{"formula": "gaseous WCp", "case": "name: (cyclopentadienyl)tungsten", "xc": "binary-encounter-Bethe (BEB) theory on G0W0 levels//ωB97X-D3(BJ)", "remark": "not checked against measurements; a ground state's spin is unsure; a structure keeps a stray imaginary mode", "total cross section for ionization by electron impact at 50 eV [Å²]": 19.7, "total cross section for ionization by electron impact at 70 eV [Å²]": 20.0, "total cross section for ionization by electron impact at 100 eV [Å²]": 18.9, "total cross section for ionization by electron impact at 200 eV [Å²]": 14.5, "total cross section for ionization by electron impact at 500 eV [Å²]": 8.33, "total cross section for ionization by electron impact at 1000 eV [Å²]": 5.01}
{"formula": "amorphous indium-zinc oxide (2:1 In:Zn)", "case": "O atom (bonded to 4 In at 2.13 to 2.23 Å), quenched, defect-free, sample ID 5", "xc": "LAK on r²SCAN geometries", "remark": "such values missed their lab check; a learned potential made the glass", "¹⁷O C_Q [MHz]": -2.17}
{"formula": "oxidation of the Si-Si bond in the silicon cluster model SiH(SiH3)2-SiH3 by aqueous H2O2/HCl", "case": "1 mol dm⁻³ preassociated etchant, 3 further water molecules treated explicitly, oxidation in one elementary step", "xc": "ωB97M-V/C-PCM//B3LYP-D4", "remark": "this method missed its lab check", "Gibbs free energy of activation from the separated reactants, 2 × Si–O formed, Si–Si and O–O broken, 2 H transferred, T = 25 °C [kJ/mol]": 154.1}
{"formula": "monoclinic HfO2", "sg": "P21/c", "case": "Se_O, charge +3, spin 1/2, on the O site with 3 Hf at a mean 2.08 Å, about C1 symmetry, nucleus: O with 4 Hf at 2.11 to 2.27 Å, 2.89 Å from the atom with the most spin", "xc": "DD-PBE0 on HSE06 geometries", "remark": "this charge is never the stable one", "¹⁷O isotropic hyperfine coupling constant [MHz]": -7.98, "axial component of the ¹⁷O hyperfine tensor, (A∥ − A_iso)/2 [MHz]": -3.08, "electric quadrupole interaction constant eQV_zz/h of O-17 [MHz]": -0.99, "Voronoi atomic spin population ρ [electrons]": 0.020}